Simulation summary

r²SCAN with semicore states gives an O atom (bonded to 2 Ga and 1 Zn at 1.85 to 2.04 Å) in low-density a-InGaZnO4 model with ρ = 4.75 g·cm⁻³ (defect-free, quenched sample 1) (remark: such values missed their lab check; a learned potential made the glass) a C_Q(¹⁷O) of 4.28 MHz.